{"compound": "Mn3Co5Ni2", "space_group": "P4/mmm", "method": "r²SCAN", "remark": "not the ground state", "density of states within about 0.2 eV of the Fermi level [states/eV per atom]": 0.730, "spin polarisation near the Fermi level [%]": -31.25, "largest spin moment on one atom [μB]": 3.451}
{"compound": "Ni3CuRu2W2", "space_group": "Fmmm, No. 69", "method": "HSE", "bulk modulus [GPa]": 278}
{"compound": "Sc2YN3", "space_group": "Cmcm, No. 63", "system": "S_N (next to 4 Sc and 1 Y), sublattice concentration 1/18", "method": "HSE", "computed widest gap near the Fermi level [eV]": 1.541, "computed gap between filled and empty levels [eV]": 0.000}
{"compound": "Co3Fe2", "space_group": "R-3m, No. 166", "system": "(0001) surface plane, 8.1 Å thick film", "method": "DFT-LDA", "work function [eV]": 4.69}
{"compound": "Cs2GeF2Cl4", "space_group": "I4/mmm, No. 139", "system": "Al_Ge, sublattice concentration 1/4", "method": "DFT-LDA", "substitution energy [eV]": -1.91}
{"compound": "HgZn2S3", "space_group": "R3m", "method": "GGA-PBEsol", "hole mass (harmonic mean over directions) [m_e]": 0.307, "shear modulus (Hill average) [GPa]": 25.71, "Young's modulus (Hill average) [GPa]": 68.72, "elastic constant C11 [GPa]": 101.0, "elastic constant C12 [GPa]": 51.80}
{"compound": "Al2Co3Mn", "space_group": "P-3m1, No. 164", "method": "r²SCAN+rVV10", "density of states within about 0.4 eV of the Fermi level [states/eV per atom]": 0.536, "spin polarisation near the Fermi level [%]": 35.46, "largest spin moment on one atom [μB]": 3.123}
{"compound": "Pt2Fe3", "space_group": "I4/mmm, No. 139", "system": "(001) surface plane, 9.2 Å thick film", "method": "WC", "density of states within about 0.2 eV of the Fermi level [states/eV per atom]": 1.164, "spin polarisation near the Fermi level [%]": -70.60, "largest spin moment on one atom [μB]": 3.143}
{"compound": "Ag3CuSc4O8", "space_group": "R-3m, No. 166", "method": "MACE-MPA-0 (machine-learned potential)", "elastic constant C44 [GPa]": 11.00, "highest zone-centre vibration of the computed cell [cm⁻¹]": 594.1, "energy of mixing from ScCuO2 and ScAgO2 in the R-3m structure [meV/atom]": 17.54, "Poisson's ratio (Hill average)": 0.368}
{"compound": "AlIn5As4Sb2", "space_group": "P1, No. 1", "system": "neutral Al_As (site 2 of 4), vs. pure elements, 24 atoms/cell", "method": "PET-MAD-S 1.6 (machine-learned potential)", "defect formation energy [eV]": 2.43}
{"compound": "Hg3STe2", "space_group": "Imm2, No. 44", "system": "(100) surface plane, 4.5 Å thick film", "method": "HSE", "ionization potential [eV]": 5.66}
{"compound": "Ni2Cu7", "space_group": "P-62m", "system": "neutral Cu vacancy (11-fold site), 27-atom cell", "method": "MS-PBEl", "density of states within about 0.4 eV of the Fermi level [states/eV per atom]": 0.690}
{"compound": "V2Sc2GeSi", "space_group": "P4mm, No. 99", "method": "r²SCAN+D3(BJ)-ATM", "density of states within about 0.4 eV of the Fermi level [states/eV per atom]": 0.616, "spin polarisation near the Fermi level [%]": 11.78, "largest spin moment on one atom [μB]": 0.262}
{"compound": "Sn2Co4YGe4", "space_group": "I-42m, No. 121", "method": "BEEF-vdW", "density of states within about 0.4 eV of the Fermi level [states/eV per atom]": 0.508}
{"compound": "B2 AlNi", "space_group": "Pm-3m, No. 221", "system": "Re_Ni, sublattice concentration 1/16", "method": "r²SCAN-L", "remark": "doubtful: it includes the strain energy of another functional's geometry", "substitution energy [eV]": 1.22}
{"compound": "ZrHfAs2S2", "space_group": "C2, No. 5", "system": "P_As, sublattice concentration 1/10", "method": "r²SCAN", "lattice constant a [Å]": 6.236, "lattice constant b [Å]": 12.40, "lattice constant c [Å]": 3.623, "mean distance from the doped site to its 6 nearest neighbours [Å]": 2.691, "change in volume per atom [%]": -0.715}
{"compound": "Ta2TeSe2", "space_group": "Pm, No. 6", "method": "optB88-vdW", "remark": "doubtful: it includes the strain energy of another functional's geometry", "energy of mixing from Ta2Se3 and Ta2Te3 in the P21/m structure [meV/atom]": 12.06}
{"compound": "Fe3S4", "space_group": "P6_3/m, No. 176", "method": "r²SCAN", "density [g/cm³]": 3.950, "mean distance to the nearest neighbour [Å]": 2.375, "lattice constant a [Å]": 9.086, "lattice constant c [Å]": 3.478, "mean distance from Fe to its 8 nearest neighbours [Å]": 2.575, "experimental value": "Fe3S4 (greigite, Fd-3m): density = 4 g/cm³"}
{"compound": "YHBrI", "space_group": "P6_3mc, No. 186", "system": "free-standing 2D crystal, 4 layers thick", "method": "HSE06+D3", "remark": "doubtful", "electron affinity [eV]": 2.33}
{"compound": "Ge2Si", "space_group": "Cm, No. 8", "system": "neutral V_Ge (site 1 of 8), Ge-rich environment, 72 atoms per supercell", "method": "r²SCAN", "remark": "doubtful: a label or description may not fit the structure that was computed", "defect formation energy [eV]": 3.08}
{"compound": "Al6PtY2Ge4", "space_group": "R-3m, No. 166", "system": "Si_Ge (7-fold site), sublattice concentration 1/16", "method": "BEEF-vdW", "density of states within about 0.4 eV of the Fermi level [states/eV per atom]": 0.238}
{"compound": "Ga4Pd3Ba", "space_group": "P4/mmm, No. 123", "method": "BLYP", "energy of formation [eV per atom]": -0.59}
{"compound": "SnAg3", "system": "(0001) slab, thickness ≈ 7 Å, Pb substituted for the outermost Sn", "method": "DFT-LDA", "work function [eV]": 4.67}
{"compound": "La2BiS", "space_group": "R-3m", "system": "(11-20) surface, 10.9 Å film", "method": "GGA-PBEsol", "work function [eV]": 3.17}